{"compound": "atomic Si adsorbed on Cu(111)", "method": "rev-vdW-DF2", "shortest bond from adsorbate Si to surface Cu [Å]": 2.29}